Simulation summary

* monoclinic hafnium oxide (space group P2₁/c, #14), Fe interstitial defect (Feᵢ), charge +1, spin 3/2, about Ci symmetry, nucleus: O with 1 Fe at 2.04 Å and 3 Hf at 2.12 to 2.16 Å, 2.04 Å from the atom with the most spin, mean of 2 alike: DFT-HSE06 smallest-magnitude principal value of the ¹⁷O hyperfine tensor -8.44 MHz, intermediate-magnitude principal value of the ¹⁷O hyperfine tensor -11.2 MHz, ¹⁷O principal hyperfine coupling constant (largest in magnitude) -15.6 MHz, core-polarization contribution to the ¹⁷O isotropic hyperfine coupling constant 1.54 MHz
* α-quartz silica (space group P3₂21, #154), P on the Si site next to B on the Si site (PSi–BSi), charge +1, spin 1/2, about C1 symmetry, nucleus: O with 1 B at 1.46 Å and 1 Si at 1.67 Å, 2.17 Å from the atom with the most spin: DFT-HSE06 smallest-magnitude principal value of the ¹⁷O hyperfine tensor 17.2 MHz, intermediate-magnitude principal value of the ¹⁷O hyperfine tensor 17.4 MHz, ¹⁷O principal hyperfine coupling constant (largest in magnitude) -197 MHz, core-polarization contribution to the ¹⁷O isotropic hyperfine coupling constant 59.7 MHz
* alpha-alumina (space group R3̄c, #167), P on the Al site (PAl), charge -1, spin 1/2, about C3 symmetry, nucleus: O with 3 Al at 1.78 to 1.88 Å, 2.62 Å from the atom with the most spin, mean of 3 alike: DFT-HSE06 smallest-magnitude principal value of the ¹⁷O hyperfine tensor -13.9 MHz, intermediate-magnitude principal value of the ¹⁷O hyperfine tensor -14.0 MHz, ¹⁷O principal hyperfine coupling constant (largest in magnitude) -26.9 MHz, core-polarization contribution to the ¹⁷O isotropic hyperfine coupling constant 3.10 MHz